DFT results

Q: What does r2SCAN+SOC + Boltzmann transport with a constant relaxation time give for C15 TaV2 (Fd-3m) (r2SCAN structure) (remark: the same calculation in r2SCAN missed its lab check on Hall coefficients for a constant mean free path)?
A: The ordinary weak-field Hall coefficient at 295 K (negative if electron-like) is 3.40 ×10⁻¹⁰ m³/C.

Task: estimate the r2SCAN + Boltzmann transport with a constant mean free path result for CaNi$_2$Si (P6$_3$/mmc) (r2SCAN structure) (remark: this method missed its lab check; the bands' parts of the mean Hall coefficient nearly cancel, so unequal scattering could change even its sign; so anisotropic that a polycrystal's value can lie far from the mean).
Answer: ordinary weak-field Hall coefficient at 295 K (negative if electron-like) (field along a) -1.66 ×10⁻¹⁰ m³/C, ordinary weak-field Hall coefficient at 295 K (negative if electron-like) (field along c) 1.11 ×10⁻¹⁰ m³/C and ordinary weak-field Hall coefficient at 295 K (negative if electron-like) (averaged over directions) -0.736 ×10⁻¹⁰ m³/C

Q: What does LAK + Boltzmann transport with a constant mean free path give for BaAu (Pnma) (r2SCAN structure, axes b < c < a) (remark: the same calculation in r2SCAN missed its lab check; the mean Hall coefficient's sign depends on the scattering that is assumed)?
A: The ordinary weak-field Hall coefficient at 295 K (negative if electron-like) (field along a) is -2.68 ×10⁻¹⁰ m³/C, the ordinary weak-field Hall coefficient at 295 K (negative if electron-like) (field along b) is -4.31 ×10⁻¹⁰ m³/C, the ordinary weak-field Hall coefficient at 295 K (negative if electron-like) (field along c) is 0.570 ×10⁻¹⁰ m³/C and the ordinary weak-field Hall coefficient at 295 K (negative if electron-like) (averaged over directions) is -2.14 ×10⁻¹⁰ m³/C.

Task: estimate the r2SCAN + Boltzmann transport with a constant mean free path result for Ca$_2$Ni$_3$Ge$_2$ (Pmma) (r2SCAN structure, axes b < c < a) (remark: this method missed its lab check; so anisotropic that a polycrystal's value can lie far from the mean).
Answer: ordinary weak-field Hall coefficient at 295 K (negative if electron-like) (field along a) -3.41 ×10⁻¹⁰ m³/C, ordinary weak-field Hall coefficient at 295 K (negative if electron-like) (field along b) 7.15 ×10⁻¹⁰ m³/C, ordinary weak-field Hall coefficient at 295 K (negative if electron-like) (field along c) 2.08 ×10⁻¹⁰ m³/C and ordinary weak-field Hall coefficient at 295 K (negative if electron-like) (averaged over directions) 1.94 ×10⁻¹⁰ m³/C

Q: What does PBEsol + Boltzmann transport with a constant mean free path give for LaRh$_2$Ge$_2$ (I4/mmm) (r2SCAN structure) (remark: the same calculation in r2SCAN missed its lab check; a component's sign depends on the scattering that is assumed; so anisotropic that a polycrystal's value can lie far from the mean)?
A: The ordinary weak-field Hall coefficient at 295 K (negative if electron-like) (field along a) is 3.00 ×10⁻¹⁰ m³/C, the ordinary weak-field Hall coefficient at 295 K (negative if electron-like) (field along c) is -5.20 ×10⁻¹⁰ m³/C and the ordinary weak-field Hall coefficient at 295 K (negative if electron-like) (averaged over directions) is 0.266 ×10⁻¹⁰ m³/C.

Task: estimate the PBEsol + Boltzmann transport with a constant relaxation time result for pentaniobium trisilicide (I4/mcm) (r2SCAN structure) (remark: the same calculation in r2SCAN missed its lab check on Hall coefficients for a constant mean free path).
Answer: ordinary weak-field Hall coefficient at 295 K (negative if electron-like) (field along a) -5.01 ×10⁻¹⁰ m³/C, ordinary weak-field Hall coefficient at 295 K (negative if electron-like) (field along c) -8.26 ×10⁻¹⁰ m³/C and ordinary weak-field Hall coefficient at 295 K (negative if electron-like) (averaged over directions) -6.09 ×10⁻¹⁰ m³/C

Q: What does HSE06 + Boltzmann transport with a constant relaxation time give for α-ZrPt (r2SCAN structure, axes a < c < b) (remark: the same calculation in r2SCAN missed its lab check on Hall coefficients for a constant mean free path; the lattice has imaginary phonons at 295 K in one or more functionals)?
A: The ordinary weak-field Hall coefficient at 295 K (negative if electron-like) (field along a) is -8.80 ×10⁻¹⁰ m³/C, the ordinary weak-field Hall coefficient at 295 K (negative if electron-like) (field along b) is -3.00 ×10⁻¹⁰ m³/C, the ordinary weak-field Hall coefficient at 295 K (negative if electron-like) (field along c) is -3.44 ×10⁻¹⁰ m³/C and the ordinary weak-field Hall coefficient at 295 K (negative if electron-like) (averaged over directions) is -5.08 ×10⁻¹⁰ m³/C.

Task: estimate the HSE06 + Boltzmann transport with a constant mean free path result for CaAuGa (Pnma) (r2SCAN structure, axes b < a < c) (remark: the same calculation in r2SCAN missed its lab check; the mean Hall coefficient's sign depends on the scattering that is assumed).
Answer: ordinary weak-field Hall coefficient at 295 K (negative if electron-like) (field along a) 0.024 ×10⁻¹⁰ m³/C, ordinary weak-field Hall coefficient at 295 K (negative if electron-like) (field along b) -3.76 ×10⁻¹⁰ m³/C, ordinary weak-field Hall coefficient at 295 K (negative if electron-like) (field along c) -4.34 ×10⁻¹⁰ m³/C and ordinary weak-field Hall coefficient at 295 K (negative if electron-like) (averaged over directions) -2.69 ×10⁻¹⁰ m³/C

Task: estimate the LAK + Boltzmann transport with a constant mean free path result for Pd$_2$As (Cmc2$_1$) (r2SCAN structure, axes a < c < b) (remark: the same calculation in r2SCAN missed its lab check).
Answer: ordinary weak-field Hall coefficient at 295 K (negative if electron-like) (field along a) -10.6 ×10⁻¹⁰ m³/C, ordinary weak-field Hall coefficient at 295 K (negative if electron-like) (field along b) 1.39 ×10⁻¹⁰ m³/C, ordinary weak-field Hall coefficient at 295 K (negative if electron-like) (field along c) 3.06 ×10⁻¹⁰ m³/C and ordinary weak-field Hall coefficient at 295 K (negative if electron-like) (averaged over directions) -2.04 ×10⁻¹⁰ m³/C

Task: estimate the r2SCAN+SOC + Boltzmann transport with a constant mean free path result for Nb$_3$Be$_2$ (P4/mbm) (r2SCAN structure) (remark: the same calculation in r2SCAN missed its lab check).
Answer: ordinary weak-field Hall coefficient at 295 K (negative if electron-like) (field along a) 1.48 ×10⁻¹⁰ m³/C, ordinary weak-field Hall coefficient at 295 K (negative if electron-like) (field along c) 3.65 ×10⁻¹⁰ m³/C and ordinary weak-field Hall coefficient at 295 K (negative if electron-like) (averaged over directions) 2.20 ×10⁻¹⁰ m³/C

Task: estimate the r2SCAN + Boltzmann transport with a constant relaxation time result for Sc$_3$RhC$_4$ (Immm) (r2SCAN structure, axes a < b < c) (remark: this method missed its lab check on Hall coefficients for a constant mean free path; the lattice has imaginary phonons at 295 K in one or more functionals; a component's sign depends on the scattering that is assumed; so anisotropic that a polycrystal's value can lie far from the mean).
Answer: ordinary weak-field Hall coefficient at 295 K (negative if electron-like) (field along a) 0.423 ×10⁻¹⁰ m³/C, ordinary weak-field Hall coefficient at 295 K (negative if electron-like) (field along b) 5.04 ×10⁻¹⁰ m³/C, ordinary weak-field Hall coefficient at 295 K (negative if electron-like) (field along c) 3.12 ×10⁻¹⁰ m³/C and ordinary weak-field Hall coefficient at 295 K (negative if electron-like) (averaged over directions) 2.86 ×10⁻¹⁰ m³/C

Q: What does r2SCAN+SOC + Boltzmann transport with a constant relaxation time give for beta1-Mg$_3$In (r2SCAN structure) (remark: the same calculation in r2SCAN missed its lab check on Hall coefficients for a constant mean free path)?
A: The ordinary weak-field Hall coefficient at 295 K (negative if electron-like) (field along a) is 0.856 ×10⁻¹⁰ m³/C, the ordinary weak-field Hall coefficient at 295 K (negative if electron-like) (field along c) is -1.32 ×10⁻¹⁰ m³/C and the ordinary weak-field Hall coefficient at 295 K (negative if electron-like) (averaged over directions) is 0.130 ×10⁻¹⁰ m³/C.

Q: What does PBEsol + Boltzmann transport with a constant mean free path give for TaPt2 (Cmcm) (r2SCAN structure, axes c < b < a) (remark: the same calculation in r2SCAN missed its lab check)?
A: The ordinary weak-field Hall coefficient at 295 K (negative if electron-like) (field along a) is 2.47 ×10⁻¹⁰ m³/C, the ordinary weak-field Hall coefficient at 295 K (negative if electron-like) (field along b) is 0.140 ×10⁻¹⁰ m³/C, the ordinary weak-field Hall coefficient at 295 K (negative if electron-like) (field along c) is 1.07 ×10⁻¹⁰ m³/C and the ordinary weak-field Hall coefficient at 295 K (negative if electron-like) (averaged over directions) is 1.23 ×10⁻¹⁰ m³/C.

Q: What does PBEsol + Boltzmann transport with a constant mean free path give for HfNi$_3$ (R$\bar{3}$m) (r2SCAN structure) (remark: the same calculation in r2SCAN missed its lab check; the mean Hall coefficient's sign depends on the scattering that is assumed; so anisotropic that a polycrystal's value can lie far from the mean)?
A: The ordinary weak-field Hall coefficient at 295 K (negative if electron-like) (field along a) is -6.44 ×10⁻¹⁰ m³/C, the ordinary weak-field Hall coefficient at 295 K (negative if electron-like) (field along c) is 14.2 ×10⁻¹⁰ m³/C and the ordinary weak-field Hall coefficient at 295 K (negative if electron-like) (averaged over directions) is 0.438 ×10⁻¹⁰ m³/C.

Q: What does PBEsol + Boltzmann transport with a constant mean free path give for CuAl2-type Zr$_2$Ni (r2SCAN structure) (remark: the same calculation in r2SCAN missed its lab check; the mean Hall coefficient's sign depends on the scattering that is assumed)?
A: The ordinary weak-field Hall coefficient at 295 K (negative if electron-like) (field along a) is -0.163 ×10⁻¹⁰ m³/C, the ordinary weak-field Hall coefficient at 295 K (negative if electron-like) (field along c) is -0.665 ×10⁻¹⁰ m³/C and the ordinary weak-field Hall coefficient at 295 K (negative if electron-like) (averaged over directions) is -0.330 ×10⁻¹⁰ m³/C.

Task: estimate the PBEsol + Boltzmann transport with a constant mean free path result for NiAs-type AuSn (r2SCAN structure) (remark: the same calculation in r2SCAN missed its lab check).
Answer: ordinary weak-field Hall coefficient at 295 K (negative if electron-like) (field along a) -1.30 ×10⁻¹⁰ m³/C, ordinary weak-field Hall coefficient at 295 K (negative if electron-like) (field along c) -2.11 ×10⁻¹⁰ m³/C and ordinary weak-field Hall coefficient at 295 K (negative if electron-like) (averaged over directions) -1.57 ×10⁻¹⁰ m³/C

Q: What does r2SCAN+SOC + Boltzmann transport with a constant mean free path give for Heusler LuPd$_2$In (r2SCAN structure) (remark: the same calculation in r2SCAN missed its lab check; the mean Hall coefficient's sign depends on the scattering that is assumed)?
A: The ordinary weak-field Hall coefficient at 295 K (negative if electron-like) is 0.857 ×10⁻¹⁰ m³/C.

Task: estimate the HSE06 + Boltzmann transport with a constant relaxation time result for A15 Mo$_3$Al (Pm$\bar{3}$n) (r2SCAN structure) (remark: the same calculation in r2SCAN missed its lab check on Hall coefficients for a constant mean free path; the mean Hall coefficient's sign depends on the scattering that is assumed).
Answer: ordinary weak-field Hall coefficient at 295 K (negative if electron-like) -0.367 ×10⁻¹⁰ m³/C

Q: What does PBEsol + Boltzmann transport with a constant relaxation time give for TiCuGe (Pnma) (r2SCAN structure, axes b < a < c) (remark: the same calculation in r2SCAN missed its lab check on Hall coefficients for a constant mean free path)?
A: The ordinary weak-field Hall coefficient at 295 K (negative if electron-like) (field along a) is 0.406 ×10⁻¹⁰ m³/C, the ordinary weak-field Hall coefficient at 295 K (negative if electron-like) (field along b) is 5.92 ×10⁻¹⁰ m³/C, the ordinary weak-field Hall coefficient at 295 K (negative if electron-like) (field along c) is 4.42 ×10⁻¹⁰ m³/C and the ordinary weak-field Hall coefficient at 295 K (negative if electron-like) (averaged over directions) is 3.58 ×10⁻¹⁰ m³/C.

Q: What does LAK + Boltzmann transport with a constant relaxation time give for Ta$_2$Se$_3$ (P2$_1$/m) (r2SCAN structure, axes b < a < c) (remark: the same calculation in r2SCAN missed its lab check on Hall coefficients for a constant mean free path; a component's sign depends on the scattering that is assumed; so anisotropic that a polycrystal's value can lie far from the mean)?
A: The ordinary weak-field Hall coefficient at 295 K (negative if electron-like) (averaged over directions) is 3.42 ×10⁻¹⁰ m³/C.

Task: estimate the PBEsol + Boltzmann transport with a constant relaxation time result for BaCu$_2$Sb$_2$ (P4/nmm) (r2SCAN structure) (remark: the same calculation in r2SCAN missed its lab check on Hall coefficients for a constant mean free path; so anisotropic that a polycrystal's value can lie far from the mean).
Answer: ordinary weak-field Hall coefficient at 295 K (negative if electron-like) (field along a) 6.03 ×10⁻¹⁰ m³/C, ordinary weak-field Hall coefficient at 295 K (negative if electron-like) (field along c) 1.64 ×10⁻¹⁰ m³/C and ordinary weak-field Hall coefficient at 295 K (negative if electron-like) (averaged over directions) 4.57 ×10⁻¹⁰ m³/C

Task: estimate the r2SCAN+SOC + Boltzmann transport with a constant relaxation time result for Lu4C7 (P21/c) (r2SCAN structure, axes a < c < b) (remark: the same calculation in r2SCAN missed its lab check on Hall coefficients for a constant mean free path; its Fermi surface is small, so slight doping could change this greatly; it has a gap, or nearly one, in some functional, so may be no metal; the mean Hall coefficient's sign depends on the scattering that is assumed; so anisotropic that a polycrystal's value can lie far from the mean).
Answer: ordinary weak-field Hall coefficient at 295 K (negative if electron-like) (averaged over directions) -44.6 ×10⁻¹⁰ m³/C

Task: estimate the r2SCAN + Boltzmann transport with a constant mean free path result for HfNi$_2$Si$_2$ (I4/mmm) (r2SCAN structure) (remark: this method missed its lab check).
Answer: ordinary weak-field Hall coefficient at 295 K (negative if electron-like) (field along a) 1.04 ×10⁻¹⁰ m³/C, ordinary weak-field Hall coefficient at 295 K (negative if electron-like) (field along c) 0.164 ×10⁻¹⁰ m³/C and ordinary weak-field Hall coefficient at 295 K (negative if electron-like) (averaged over directions) 0.747 ×10⁻¹⁰ m³/C

Task: estimate the PBEsol + Boltzmann transport with a constant mean free path result for CsGa$_7$ (R$\bar{3}$m) (r2SCAN structure) (remark: the same calculation in r2SCAN missed its lab check; a component's sign depends on the scattering that is assumed; so anisotropic that a polycrystal's value can lie far from the mean).
Answer: ordinary weak-field Hall coefficient at 295 K (negative if electron-like) (field along a) -58.0 ×10⁻¹⁰ m³/C, ordinary weak-field Hall coefficient at 295 K (negative if electron-like) (field along c) -11.7 ×10⁻¹⁰ m³/C and ordinary weak-field Hall coefficient at 295 K (negative if electron-like) (averaged over directions) -42.6 ×10⁻¹⁰ m³/C

Q: What does r2SCAN + Boltzmann transport with a constant mean free path give for V2P (Pnma) (r2SCAN structure, axes b < a < c) (remark: this method missed its lab check; the bands' parts of the mean Hall coefficient nearly cancel, so unequal scattering could change even its sign)?
A: The ordinary weak-field Hall coefficient at 295 K (negative if electron-like) (field along a) is -1.11 ×10⁻¹⁰ m³/C, the ordinary weak-field Hall coefficient at 295 K (negative if electron-like) (field along b) is -1.19 ×10⁻¹⁰ m³/C, the ordinary weak-field Hall coefficient at 295 K (negative if electron-like) (field along c) is -1.21 ×10⁻¹⁰ m³/C and the ordinary weak-field Hall coefficient at 295 K (negative if electron-like) (averaged over directions) is -1.17 ×10⁻¹⁰ m³/C.